Calculated properties

When monoclinic K4InI3Br2 (space group C2/m) (+2% uniaxial strain along [010]) is calculated with DD-r²SCANH, the computed E_gap is 4.70 eV.
When cubic lithium tetraselenophosphate (Li3PSe4) (space group P-43m) is calculated with HSE06, the computed E_gap is 3.16 eV.
We ran HSE06 on rhombohedral Ta2ZnC (space group R-3m) and found that its computed E_gap is 0.00 eV.
We ran HSE06 on rhombohedral Ti3C2 (space group R-3c) (on the lattice of Mo3C2) and found that its computed E_gap is 0.00 eV.
When AuC4N3 (space group Ima2) is calculated with HSE06+D3, the computed E_gap is 4.50 eV.
When tetragonal Mg2ZrAu4Ge (space group P4/mmm) (on the lattice of Mg2ZrRh4Ge) is calculated with OFR2, the computed E_gap is 0.00 eV.
When rhombohedral MgCdZn5Se7 (space group R3m) is calculated with HSE06, the computed E_gap is 2.10 eV.
We ran HSE12s on tetragonal Ru2HfGe2 (space group I4/mmm) and found that its computed E_gap is 0.00 eV.
When rhombohedral ordered Cd0.4Zn0.6Se0.8Te0.2 (space group R3m) is calculated with r²SCANh, the computed E_gap is 0.84 eV.
We ran HSE12s on cubic RuAl3 (space group Pm-3n) and found that its computed E_gap is 0.00 eV.
We ran HSE06 on rhombohedral Sn7SSe5Te (space group R3m) (on the lattice of Ge7SSe5Te) and found that its computed E_gap is 0.00 eV.
When GeSi (space group I4/mmm) is calculated with TM, the computed E_gap is 0.00 eV. Experimentally, Si0.5Ge0.5 (alloy, amorphous) has an optical gap of 1.43 eV (film, hydrogenated a-Si,Ge:H, about 50 at.% Ge, magnetron sputtered, Tauc plot).